{"compound": "Cu Σ5(310) grain boundary with N at interstitial site 1", "method": "r²SCAN (our DFT code, relaxing)", "segregation energy per defect [eV]": -0.5, "boundary energy [J/m²]": 0.565, "excess volume [Å]": 0.466, "specific resistance [fΩ m²]": 0.7813}
{"compound": "B for Si in plane 1 (site 5, with 1 Ti and 4 Si as neighbours) at a contact of amorphous Ti0.50Si0.50 on Si, wide sample 6", "method": "r²SCAN (VASP, relaxed)", "segregation energy from the bulk [eV]": -0.581, "shift of the electron barrier [eV]": 0.0987, "volume added by the dopant [Å³]": -9.98}
{"compound": "Σ5 twist (100) grain boundary in Cu with its roomy atom taken out and S for its tight atom, in a 4-fold cell", "method": "PET-MAD (a learned potential)", "segregation energy per defect [eV]": 0.119, "excess volume [Å]": 0.478}
{"compound": "Σ27(115) boundary of Rh co-doped with F (interstitial site 1) and Cl (large-volume substitutional site)", "method": "r²SCAN (our DFT code, relaxing)", "segregation energy per defect [eV]": -2.45, "boundary energy [J/m²]": -2.74, "excess volume [Å]": 1.66, "specific resistance [fΩ m²]": 0.6482}
{"compound": "a Σ5(310) grain boundary in Mo with C in hole 1 and C in hole 2 and C for its tight atom", "method": "PET-MAD (a learned potential)", "segregation energy per defect [eV]": -1.12, "boundary energy [J/m²]": -1.77, "excess volume [Å]": 1.29}
{"compound": "Σ27(115) grain boundary in Cu with Si at interstitial site 1", "method": "r²SCAN (our DFT code, relaxing)", "segregation energy per defect [eV]": 0.0483, "boundary energy [J/m²]": 0.85, "excess volume [Å]": 0.880, "specific resistance [fΩ m²]": 0.3539}
{"compound": "As hopping along Si²⁺-O-Si⁴⁺ at a thick Si(001)/SiO2 interface, model F (across 25: Si-O-Si 159°)", "method": "HSE06", "formation energy relative to the atom in crystalline Si [eV]": 3.43, "energy change in the hop [eV]": 0.0129, "migration barrier [eV]": 0.429}
{"compound": "N hopping along Ge(for Si⁰)-Ge(for Si³⁺)-S(for O) at a rough Si(001)/SiO2 interface (entry 19: Si-Si 2.35 Å, Si-O-Si 140°) at +2.0% strain", "method": "HSE06", "formation energy relative to the atom in crystalline Si [eV]": -0.292, "migration barrier [eV]": 2.00}
{"compound": "a (10-13) grain boundary in Ru with S for its roomy atom", "method": "PET-MAD (a learned potential)", "segregation energy per defect [eV]": 0.0076, "excess volume [Å]": 0.818}
{"compound": "Si₀.₅Ge₀.₅ contacted by amorphous Ti₀.₅₀(Si,Ge)0.50 (sample 3) with Sb in place of Ge at site 4 of plane 4 (neighboring atoms: 3 Ge, 1 Si)", "method": "r²SCAN (VASP, relaxed, spin orbit: False)", "segregation energy from the bulk [eV]": -0.746, "shift of the electron barrier [eV]": -0.646, "volume added by the dopant [Å³]": 12.0}
{"compound": "C jump along S–Si⁴⁺–O (S on the O site) in Si(110)/SiO₂ interface model A strained by -0.1% (around 7, Si–O–Si bond angles of 128° and 145°)", "method": "HSE06 (CP2K, on a learned potential's structure)", "formation energy relative to the atom in crystalline Si [eV]": 3.59, "energy change in the hop [eV]": 1.60}
{"compound": "O/Ir/Ru/Ir(111) at -4.5% strain", "method": "r²SCAN (VASP, free layers: 2, k points: 12, layers: 4, spin orbit: False)", "O adsorption energy at 1/4 ML [eV]": -1.31, "O adsorption energy from 1/4 to 1/2 ML [eV]": -0.886, "change in work function at 1/4 ML [eV]": 0.35, "upright O vibration at 1/4 ML [cm⁻¹]": 548}
{"compound": "O/Fe(110) adsorption system", "method": "BEEF-vdW (Quantum ESPRESSO)", "O adsorption energy at 1/4 ML [eV]": -3.26, "O adsorption energy from 1/4 to 1/2 ML [eV]": -2.30, "O adsorption energy from 1/2 to 1 ML [eV]": -1.41, "change in work function at 1/4 ML [eV]": 0.58}
{"compound": "S for Si in plane 1 (site 2, with 2 Ti and 3 Si as neighbours) at a contact of amorphous Ti0.50Si0.50 on Si, sample 13", "method": "a tunnelling model on HSE06 + SOC", "log10 of the contact resistivity in Ω cm²": -9.28}
{"compound": "oxygen adlayer formed by exposing Ir(111) to 1000 langmuirs of O₂ at 400 K", "method": "PET-MAD (a learned potential)", "adsorption energy of the last O atoms [eV]": -2.13, "mean O adsorption energy [eV]": -2.43}
{"compound": "oxygen on Ag(111) at -4.5% strain", "method": "r²SCAN (our DFT code, free layers: 2, k points: 12, layers: 4)", "O adsorption energy at 1/4 ML [eV]": -0.234, "change in work function at 1/4 ML [eV]": 1.71}
{"compound": "oxygen on a monolayer of Mo on Tc on Mo(110) at -3% strain", "method": "HSE06 (our DFT code)", "O adsorption energy at 1/4 ML [eV]": -4.09, "O adsorption energy from 1/4 to 1/2 ML [eV]": -3.76, "change in work function at 1/4 ML [eV]": -0.01}
{"compound": "Be migration along O-Si⁴⁺-O at the Si(110)/SiO₂ interface (model B, around site 8, Si-O-Si angles 129° and 139°)", "method": "r²SCAN (CP2K, relaxed)", "energy change in the hop [eV]": -0.0914, "migration barrier [eV]": 1.73}
{"compound": "In_Si at film site 8 (coordinated by 6 Ti and 2 Si) of the a-Ti₀.₅₀(Si,Ge)0.50/Si₀.₅Ge₀.₅ contact (sample 4)", "method": "r²SCAN (VASP, relaxed)", "segregation energy from the bulk [eV]": 0.102, "shift of the electron barrier [eV]": 0.022, "volume added by the dopant [Å³]": 7.59}
{"compound": "Σ3(111) grain boundary of copper with solute O in interstice 2", "method": "LDA (VASP, on a learned potential's structure, grain ang: 16, mesh ang: 48, relaxed ang: 10)", "segregation energy per defect [eV]": -0.241, "boundary energy [J/m²]": -0.696}
{"compound": "O on the Ag(111)-supported Ru monolayer with an interlayer of Cd (slab strained by -2%)", "method": "PET-MAD (a learned potential)", "O adsorption energy at 1/4 ML [eV]": -4.70, "O adsorption energy from 1/4 to 1/2 ML [eV]": -4.06, "O adsorption energy from 1/2 to 1 ML [eV]": -3.44, "upright O vibration at 1/4 ML [cm⁻¹]": 446}
{"compound": "Σ7(123) rhodium grain boundary with hydrogen segregated to interstitial site 1 and sulfur to interstitial site 3, and with hydrogen replacing the host atom at the large-volume site and phosphorus the one at the small-volume site", "method": "PET-MAD (a learned potential)", "segregation energy per defect [eV]": -0.925, "excess volume [Å]": 1.38}
{"compound": "Σ3(111) grain boundary of molybdenum with solute O in interstice 2", "method": "PET-MAD (a learned potential)", "segregation energy per defect [eV]": -2.37, "excess volume [Å]": 0.387}
{"compound": "atomic oxygen on the Ru monolayer supported on Rh(111) at a strain of +8.5%", "method": "the mean of r²SCAN and BEEF-vdW", "O adsorption energy at 1/4 ML [eV]": -3.46, "upright O vibration at 1/4 ML [cm⁻¹]": 386, "energy of swapping the top two layers under oxygen [eV/atom]": 0.041}
{"compound": "S_Si at film site 1 (coordinated by 3 Ti and 3 Si) of the a-Ti₀.₅₀(Si,Ge)0.50/Si₀.₅Ge₀.₅ contact (sample 14)", "method": "PET-MAD (a learned potential, unrelaxed)", "segregation energy from the bulk [eV]": -1.50}
{"compound": "a Σ11(113) grain boundary in Ir with H in hole 1 and H in hole 2 and P for its roomy atom and Si for its tight atom, in a 2-fold cell", "method": "PET-MAD (a learned potential)", "segregation energy per defect [eV]": -0.436, "boundary energy [J/m²]": -0.685, "excess volume [Å]": 1.45}
{"compound": "oxygen on the (0001) face of ruthenium subjected to +8% strain", "method": "PET-MAD (a learned potential)", "O adsorption energy at 1/4 ML [eV]": -4.18, "O adsorption energy from 1/4 to 1/2 ML [eV]": -3.60, "O adsorption energy from 1/2 to 1 ML [eV]": -3.05, "upright O vibration at 1/4 ML [cm⁻¹]": 432}
{"compound": "H₂FSi–OH + 2 HF", "method": "OrbMol (a learned potential, on PBE0 structures)", "barrier [eV]": -0.217, "reaction energy [eV]": -0.387}
{"compound": "insertion reaction BCl + H₃Ge–Cl → H₃Ge–BCl–Cl", "method": "MP2 (Psi4)", "binding energy of the complex [kJ/mol]": 8.96, "insertion barrier [kJ/mol]": 33.59, "reaction energy [kJ/mol]": -287.60}
{"compound": "O/Pt/Zn/Pt(111) at +3% strain", "method": "r²SCAN (VASP, four layers)", "O adsorption energy at 1/4 ML [eV]": -0.749, "change in work function at 1/4 ML [eV]": 0.18, "upright O vibration at 1/4 ML [cm⁻¹]": 430}
{"compound": "P_Si at the a-Ti₀.₅₀Si₀.₅₀/Si contact (plane 3, site 1, 4 Si neighbours, wide sample 1)", "method": "a tunnelling model on HSE06 (VASP, unrelaxed)", "log10 of the contact resistivity in Ω cm²": -9.41}
{"compound": "insertion reaction Al(CH₃) + H₃Si–Br → H₃Si–Al(CH₃)–Br", "method": "CCSD(T) at the basis limit", "binding energy of the complex [kJ/mol]": 10.45, "insertion barrier [kJ/mol]": 28.01, "reaction energy [kJ/mol]": -193.05}